## RbUO₃F (P2₁/m, monoclinic)
r²SCAN results
occupation n_4p per Rb atom: 6.0
band center ε_4p − E_VBM of occupied Rb states: -8.77 eV
occupation n_6d per U atom: 1.6
band center ε_6d − E_VBM of occupied U states: -3.36 eV
occupation n_5f per U atom: 2.5
band center ε_5f − E_VBM of occupied U states: -1.81 eV

## NH₄HCO₂ (Pc, monoclinic)
r2SCAN+rVV10 results
energy separation between the two highest valence bands: 0.07 eV

## C18H13N3O3 (P-1)
r2SCAN with spin–orbit coupling results
r2SCAN+SOC band gap: 1.23 eV

## Ba₂Yb(BO₃)₂Cl (P2₁/m, monoclinic)
r²SCAN results
m*_DOS (electrons): 9.0 m_e
conduction band effective density of states N_c at room temperature: 6.7e+20 cm^-3
separation between the lowest conduction band and the next one of the same spin: 0.00 eV
E_CBM(opposite spin) − E_CBM: 3.67 eV
valence-band hole effective mass: 6.3 m_e
valence-band density-of-states effective mass: 4.1 m_e

## Mo3FeNiN (P213)
r2SCAN with spin–orbit coupling results
magnetization due to electron spin: 0.44 T

## BaV₁₂S₁₆ (Cm, monoclinic)
r²SCAN results
net magnetization: 0.00 μB per atom

## Mo3S4 (P-1)
r²SCAN results
Drude plasma frequency: 1.80 eV
rms Fermi velocity ⟨v_F²⟩^(1/2): 2.85 ×10⁵ m/s
λ × ρ_0: 47.3 ×10⁻¹⁶ Ω m²
minimum plasma frequency: 0.89 eV
highest plasma frequency ω_p in any direction: 2.56 eV
electrical resistivity times electron mean free path (ρ·λ) for transport along the best axis: 24.7 ×10⁻¹⁶ Ω m²

## Ba₆Si₂I₃Cl (C2/m, monoclinic)
r2SCAN+rVV10 results
average Bader volume per Ba atom: 31.8 Å³
average Bader volume per Si atom: 51.8 Å³
average Bader volume per I atom: 55.2 Å³
average Bader volume per Cl atom: 35.9 Å³

## Rh5Ir4 (I4/mmm)
r²SCAN results
average Bader volume per Rh atom: 13.3 Å³
average Bader volume per Ir atom: 14.7 Å³

## Co₂FePdSe₆ (R3, rhombohedral)
r²SCAN results
μ_0M: 0.21 T
P(E_F): -1 %

## Gd₃WO₆(BO₃) (P6₃, hexagonal)
HSE results
calculated band gap: 4.82 eV

## KZnPuSe3 (Cmcm)
r2SCAN+rVV10 results
m_e* along c: 1.9 m_e
conduction-band effective mass along a: 5.3 m_e

## 1T-titanium(IV) telluride
r2SCAN+rVV10 results
interband imaginary permittivity ε″ at 0.5 eV: 11
interband imaginary permittivity ε″ at 0.75 eV: 25
interband imaginary permittivity ε″ at 1 eV: 24
interband imaginary permittivity ε″ at 1.25 eV: 25
interband imaginary permittivity ε″ at 1.5 eV: 13
interband imaginary permittivity ε″ at 2 eV: 7.1

## Ti4Zn3 (P6/mmm)
r²SCAN results
Ti 3d partial density of states at the Fermi level per eV per Ti atom: 1.21
Zn 3d partial density of states at the Fermi level per eV per Zn atom: 0.018

## YCo₂RhB₂ (Cmmm, orthorhombic)
r²SCAN results
bulk modulus B_0: 210 GPa

## PdSBr2 (P-1)
r2SCAN with spin–orbit coupling results
magnitude of the valence-band spin splitting: 0.00 meV
k-linear spin-splitting coefficient of the valence band: 0.00 eV Å
conduction-band spin splitting: 0.00 meV
linear spin-splitting coefficient of the conduction band: 0.00 eV Å